DFT results

hydroxylated monoclinic ZrO2(-111), with 4.5 bridging OH per nm², reaction O-H* + RuCp2 → O-Ru(C5H5)* + CpH (RuCp2 = bis(cyclopentadienyl)ruthenium), 1.33 nm² cell, gas at 10 Pa by transition-state theory on rev-vdW-DF2//r2SCAN+rVV10 (remark: this method missed its lab check on sticking probabilities) => Arrhenius Ea of the reaction from the adsorbed state at 250 °C 1.82 eV, log10(k/s⁻¹) from the adsorbed state at 250 °C -5.3, log10 of the back-reaction rate constant in s⁻¹ at 250 °C 7.8, log10 of the reaction probability at 250 °C -16.2
GaClI + I channel of gas-phase GaClI₂ dissociation by PBE0-D3(BJ)//ωB97X-D3(BJ) (remark: not checked against measurements) => BDE(0 K) 2.82 eV
amorphous SiO2 with 4.1 F per nm², reaction F* + BuSH → SBu* + HF (BuSH = butanethiol), 1.45 nm² cell, gas at 10 Pa by transition-state theory on optB88-vdW//r2SCAN+rVV10 (remark: r2SCAN+rVV10 missed its lab check on sticking probabilities; one patch of a glass that a learned potential made; the slab has a lower form; with estimated vibrations) => Arrhenius Ea of the reaction from the adsorbed state at 250 °C 1.74 eV, log10(k/s⁻¹) from the adsorbed state at 250 °C -4.3, log10 of the back-reaction rate constant in s⁻¹ at 250 °C 4.6, log10 of the reaction probability at 250 °C -14.2
non-crystalline In-Zn oxide of metal composition In:Zn = 5:1, O atom (bonded to 3 In and 1 Zn; 2.50 Å from the defect) at an O vacancy (charge +2; the missing O was bonded to 4 In; nearest metals In at 2.1 Å, In at 2.2 Å, In at 2.3 Å, In at 2.3 Å and In at 3.4 Å) by LAK on r2SCAN geometries (remark: such values missed their lab check; a learned potential made the glass; includes a lasting rearrangement of the glass) => ¹⁷O NMR quadrupolar coupling parameter C_Q 2.37 MHz
bare Ru(0001) surface, bis(cyclopentadienyl)dimethylhafnium adsorbed, supercell area of 1.01 nm² by r2SCAN+rVV10 => change in the surface-normal dipole moment per cell on adsorption, positive if its positive end is on the vacuum side 0.73 e Å, adsorption-induced change in work function, ΔW -1.34 eV, zero-point energy correction to the adsorption energy -0.09 eV, entropy of adsorption in the harmonic approximation at 250 °C and 1 bar -191 J/(mol K)
monoclinic HfO2 in P21/c, Pd on Hf's site, net spin 1 μB at charge -1 and 0 μB at charge -2, in a metastable form at charge -1 by DFT-HSE06 (remark: the carrier changes its orbital on the way; such barriers missed their lab check, and real ones can be far lower) => Marcus barrier for electron capture in charge state -1 1.06 eV
the reaction MoO2(acac)2* → MoO2(CH3C(O)CC(CH3)O)(acac)* + H* on Mo(110) precovered with 9.1 H per nm², 1.75 nm² cell, acac: acetylacetonate by rev-vdW-DF2 (remark: this method missed its lab check on clean surfaces' barriers) => reaction barrier measured from the adsorbed reactant 0.56 eV, transition-state level on the energy profile, with the gas-phase reactant as zero -5.04 eV, ΔΔE_TS (covered − clean, each vs. gas phase) 0.36 eV
amorphous InGaZnO₄ generated with a cooling rate of 3 K/ps, O atom (bonded to 1 In, 1 Ga and 2 Zn; 2.98 Å from the defect) at interstitial H (charge -1; as a hydroxyl; nearest metals Zn at 2.5 Å, Zn at 2.6 Å, Ga at 2.7 Å, Zn at 2.8 Å and Ga at 3.2 Å) by DFT-r2SCAN (remark: such values missed their lab check; a learned potential made the glass; metals trap two of the electrons, and in HSE06 such forms are almost never as stable as charge +1; includes a lasting rearrangement of the glass) => ¹⁷O NMR quadrupolar coupling parameter C_Q -2.87 MHz, η (EFG) 0.42